Simulation summary

Crystal	Case	Method	Remark	r(Mo-O) at the TS, bond formed [Å]	Mo–O separation at the saddle point (shortest of 3 bonds broken in the reaction) [Å]	Length of the longest of 3 scissile Mo-O bonds in the transition-state geometry [Å]	ν_imag of the transition state (lower bound) [cm-1]
Mo(110) with its terrace covered by 8.0 O per nm²	etch step *MoO2 + *O → MoO3(g) (the Mo is an adatom, and takes O from the terrace), periodic surface cell, 1.12 nm² in area	r²SCAN+rVV10	the saddle may be that of another motion	2.88	2.02	3.61	71